Calculated properties

| Compound | Space group | Method | Result |
|---|---|---|---|
| triclinic Ca4Al3GaAs4O4 | #1 | MACE-MPA-0 (machine-learned potential) | modulus of rigidity (Hill average) 19.26 GPa; E_VRH 52.48 GPa; polycrystalline Poisson's ratio ν (Hill average) 0.363; longitudinal sound speed in the polycrystalline material 5.035 km/s; transverse sound velocity v_t of the polycrystalline aggregate 2.338 km/s; θ_D from elastic constants 289.4 K |
| YScPt4Al2 | P-6m2 | PET-OMat-S (machine-learned potential) | modulus of rigidity (Hill average) 49.04 GPa; E_VRH 131.2 GPa; second-order elastic constant C11 211.4 GPa; second-order elastic constant C12 117.7 GPa; second-order elastic constant C13 89.30 GPa; second-order elastic constant C33 199.0 GPa |